Computed values

Calculations on MoNi2Ir [I-4m2] with r2SCAN meta-GGA yield a free-carrier plasma frequency of 4.83 eV, a Fermi velocity v_F (rms) of 3.80 ×10⁵ m/s, a product of electrical resistivity ρ and carrier mean free path λ of 8.60 ×10⁻¹⁶ Ω m², a minimum plasma energy ħω_p of 4.57 eV, a maximum plasma energy ħω_p of 4.95 eV and a ρ_0λ along the best axis of 8.47 ×10⁻¹⁶ Ω m².
With r2SCAN meta-GGA, we obtain for Sr8GaAl2 [C2/m] a free-carrier plasma frequency of 1.30 eV, a Fermi velocity v_F (rms) of 3.00 ×10⁵ m/s, a product of electrical resistivity ρ and carrier mean free path λ of 94.5 ×10⁻¹⁶ Ω m², a minimum plasma energy ħω_p of 0.92 eV, a maximum plasma energy ħω_p of 1.58 eV and a ρ_0λ along the best axis of 66.3 ×10⁻¹⁶ Ω m².
With r2SCAN meta-GGA, we obtain for Hf2CuSi [P21/m] a free-carrier plasma frequency of 3.77 eV, a Fermi velocity v_F (rms) of 3.59 ×10⁵ m/s, a product of electrical resistivity ρ and carrier mean free path λ of 13.2 ×10⁻¹⁶ Ω m², a minimum plasma energy ħω_p of 2.87 eV, a maximum plasma energy ħω_p of 4.75 eV and a ρ_0λ along the best axis of 8.65 ×10⁻¹⁶ Ω m².
Calculations on Y3CuSi2 [Pnma] with r2SCAN meta-GGA yield a free-carrier plasma frequency of 1.37 eV, a Fermi velocity v_F (rms) of 1.66 ×10⁵ m/s, a product of electrical resistivity ρ and carrier mean free path λ of 46.9 ×10⁻¹⁶ Ω m², a minimum plasma energy ħω_p of 1.16 eV, a maximum plasma energy ħω_p of 1.52 eV and a ρ_0λ along the best axis of 36.4 ×10⁻¹⁶ Ω m².
With r2SCAN meta-GGA, we obtain for NbNiCu [P6/mmm] a free-carrier plasma frequency of 5.12 eV, a Fermi velocity v_F (rms) of 4.11 ×10⁵ m/s, a product of electrical resistivity ρ and carrier mean free path λ of 8.44 ×10⁻¹⁶ Ω m², a minimum plasma energy ħω_p of 4.86 eV, a maximum plasma energy ħω_p of 5.62 eV and a ρ_0λ along the best axis of 7.90 ×10⁻¹⁶ Ω m².
Calculations on Pt2Bi3 [R-3c] with r2SCAN+rVV10 yield a free-carrier plasma frequency of 3.97 eV, a Fermi velocity v_F (rms) of 6.13 ×10⁵ m/s, a product of electrical resistivity ρ and carrier mean free path λ of 20.3 ×10⁻¹⁶ Ω m², a minimum plasma energy ħω_p of 3.88 eV, a maximum plasma energy ħω_p of 4.14 eV and a ρ_0λ along the best axis of 19.1 ×10⁻¹⁶ Ω m².
Calculations on Mg2CoGe2 [C2/m] with r2SCAN meta-GGA yield a free-carrier plasma frequency of 3.08 eV, a Fermi velocity v_F (rms) of 4.12 ×10⁵ m/s, a product of electrical resistivity ρ and carrier mean free path λ of 23.3 ×10⁻¹⁶ Ω m², a minimum plasma energy ħω_p of 2.33 eV, a maximum plasma energy ħω_p of 3.78 eV and a ρ_0λ along the best axis of 16.5 ×10⁻¹⁶ Ω m².
Calculations on AgCuAs2Se4 [Fmm2] with r2SCAN+rVV10 yield a free-carrier plasma frequency of 2.51 eV, a Fermi velocity v_F (rms) of 5.08 ×10⁵ m/s, a product of electrical resistivity ρ and carrier mean free path λ of 44.3 ×10⁻¹⁶ Ω m², a minimum plasma energy ħω_p of 1.22 eV, a maximum plasma energy ħω_p of 3.32 eV and a ρ_0λ along the best axis of 27.3 ×10⁻¹⁶ Ω m².
Calculations on AgAu3Ga [P21/m] with r2SCAN meta-GGA yield a free-carrier plasma frequency of 6.93 eV, a Fermi velocity v_F (rms) of 10.3 ×10⁵ m/s, a product of electrical resistivity ρ and carrier mean free path λ of 11.1 ×10⁻¹⁶ Ω m², a minimum plasma energy ħω_p of 6.50 eV, a maximum plasma energy ħω_p of 7.47 eV and a ρ_0λ along the best axis of 9.28 ×10⁻¹⁶ Ω m².
With r2SCAN+U, we obtain for Sr2FeSnO6 [P4/mmm] a free-carrier plasma frequency of 2.15 eV, a Fermi velocity v_F (rms) of 5.68 ×10⁵ m/s, a product of electrical resistivity ρ and carrier mean free path λ of 61.8 ×10⁻¹⁶ Ω m², a minimum plasma energy ħω_p of 0.44 eV, a maximum plasma energy ħω_p of 2.61 eV and a ρ_0λ along the best axis of 41.9 ×10⁻¹⁶ Ω m².
Calculations on TiPd4Zn2In [P4/mmm] with r2SCAN meta-GGA yield a free-carrier plasma frequency of 4.89 eV, a Fermi velocity v_F (rms) of 5.33 ×10⁵ m/s, a product of electrical resistivity ρ and carrier mean free path λ of 11.7 ×10⁻¹⁶ Ω m², a minimum plasma energy ħω_p of 3.81 eV, a maximum plasma energy ħω_p of 5.35 eV and a ρ_0λ along the best axis of 9.83 ×10⁻¹⁶ Ω m².
With r2SCAN meta-GGA, we obtain for Sc2Mn4Ga3C3 [C2/c] a free-carrier plasma frequency of 1.94 eV, a Fermi velocity v_F (rms) of 2.44 ×10⁵ m/s, a product of electrical resistivity ρ and carrier mean free path λ of 35.5 ×10⁻¹⁶ Ω m², a minimum plasma energy ħω_p of 0.98 eV, a maximum plasma energy ħω_p of 2.40 eV and a ρ_0λ along the best axis of 25.5 ×10⁻¹⁶ Ω m².
Calculations on HfZr2Ni3PdAs4 [Pm] with r2SCAN meta-GGA yield a free-carrier plasma frequency of 1.10 eV, a Fermi velocity v_F (rms) of 2.28 ×10⁵ m/s, a product of electrical resistivity ρ and carrier mean free path λ of 98.9 ×10⁻¹⁶ Ω m², a minimum plasma energy ħω_p of 0.74 eV, a maximum plasma energy ħω_p of 1.30 eV and a ρ_0λ along the best axis of 69.1 ×10⁻¹⁶ Ω m².
With r2SCAN meta-GGA, we obtain for ScHf2NbCo8 [R3m] a free-carrier plasma frequency of 2.60 eV, a Fermi velocity v_F (rms) of 2.24 ×10⁵ m/s, a product of electrical resistivity ρ and carrier mean free path λ of 17.9 ×10⁻¹⁶ Ω m², a minimum plasma energy ħω_p of 2.52 eV, a maximum plasma energy ħω_p of 2.65 eV and a ρ_0λ along the best axis of 17.2 ×10⁻¹⁶ Ω m².
With r2SCAN meta-GGA, we obtain for Fe3Mo5N8 [C2/m] a free-carrier plasma frequency of 2.11 eV, a Fermi velocity v_F (rms) of 2.97 ×10⁵ m/s, a product of electrical resistivity ρ and carrier mean free path λ of 38.4 ×10⁻¹⁶ Ω m², a minimum plasma energy ħω_p of 0.82 eV, a maximum plasma energy ħω_p of 3.42 eV and a ρ_0λ along the best axis of 15.8 ×10⁻¹⁶ Ω m².
With r2SCAN meta-GGA, we obtain for Sr5Ag2Au [I4/mcm] a free-carrier plasma frequency of 2.34 eV, a Fermi velocity v_F (rms) of 3.53 ×10⁵ m/s, a product of electrical resistivity ρ and carrier mean free path λ of 33.6 ×10⁻¹⁶ Ω m², a minimum plasma energy ħω_p of 2.25 eV, a maximum plasma energy ħω_p of 2.38 eV and a ρ_0λ along the best axis of 32.5 ×10⁻¹⁶ Ω m².
With r2SCAN meta-GGA, we obtain for Y4Pt3Sn [Pmm2] a free-carrier plasma frequency of 3.50 eV, a Fermi velocity v_F (rms) of 3.92 ×10⁵ m/s, a product of electrical resistivity ρ and carrier mean free path λ of 17.3 ×10⁻¹⁶ Ω m², a minimum plasma energy ħω_p of 1.78 eV, a maximum plasma energy ħω_p of 4.50 eV and a ρ_0λ along the best axis of 10.2 ×10⁻¹⁶ Ω m².
Calculations on Ca4In3 [R-3] with r2SCAN meta-GGA yield a free-carrier plasma frequency of 2.73 eV, a Fermi velocity v_F (rms) of 4.23 ×10⁵ m/s, a product of electrical resistivity ρ and carrier mean free path λ of 30.1 ×10⁻¹⁶ Ω m², a minimum plasma energy ħω_p of 2.71 eV, a maximum plasma energy ħω_p of 2.74 eV and a ρ_0λ along the best axis of 30.1 ×10⁻¹⁶ Ω m².
With r2SCAN meta-GGA, we obtain for Ca2ScHfO6 [P21/c] a free-carrier plasma frequency of 1.21 eV, a Fermi velocity v_F (rms) of 0.95 ×10⁵ m/s, a product of electrical resistivity ρ and carrier mean free path λ of 35.3 ×10⁻¹⁶ Ω m², a minimum plasma energy ħω_p of 0.94 eV, a maximum plasma energy ħω_p of 1.51 eV and a ρ_0λ along the best axis of 23.3 ×10⁻¹⁶ Ω m².
With r2SCAN meta-GGA, we obtain for W9CoAl3C3 [P63/mmc] a free-carrier plasma frequency of 3.37 eV, a Fermi velocity v_F (rms) of 3.54 ×10⁵ m/s, a product of electrical resistivity ρ and carrier mean free path λ of 17.5 ×10⁻¹⁶ Ω m², a minimum plasma energy ħω_p of 2.96 eV, a maximum plasma energy ħω_p of 4.07 eV and a ρ_0λ along the best axis of 13.2 ×10⁻¹⁶ Ω m².
With r2SCAN meta-GGA, we obtain for Sc4RuIn [C2/c] a free-carrier plasma frequency of 2.11 eV, a Fermi velocity v_F (rms) of 2.00 ×10⁵ m/s, a product of electrical resistivity ρ and carrier mean free path λ of 24.1 ×10⁻¹⁶ Ω m², a minimum plasma energy ħω_p of 1.96 eV, a maximum plasma energy ħω_p of 2.35 eV and a ρ_0λ along the best axis of 20.1 ×10⁻¹⁶ Ω m².
Calculations on VWMo2 [Fm-3m] with r2SCAN meta-GGA yield a free-carrier plasma frequency of 7.40 eV, a Fermi velocity v_F (rms) of 8.42 ×10⁵ m/s and a product of electrical resistivity ρ and carrier mean free path λ of 7.92 ×10⁻¹⁶ Ω m².
With r2SCAN meta-GGA, we obtain for Lu2FeB6 [Pbam] a free-carrier plasma frequency of 1.83 eV, a Fermi velocity v_F (rms) of 3.04 ×10⁵ m/s, a product of electrical resistivity ρ and carrier mean free path λ of 48.4 ×10⁻¹⁶ Ω m², a minimum plasma energy ħω_p of 1.54 eV, a maximum plasma energy ħω_p of 2.00 eV and a ρ_0λ along the best axis of 41.1 ×10⁻¹⁶ Ω m².
With r2SCAN meta-GGA, we obtain for Sc6Pt5Sn [P2/m] a free-carrier plasma frequency of 4.14 eV, a Fermi velocity v_F (rms) of 4.72 ×10⁵ m/s, a product of electrical resistivity ρ and carrier mean free path λ of 14.8 ×10⁻¹⁶ Ω m², a minimum plasma energy ħω_p of 3.51 eV, a maximum plasma energy ħω_p of 5.07 eV and a ρ_0λ along the best axis of 10.3 ×10⁻¹⁶ Ω m².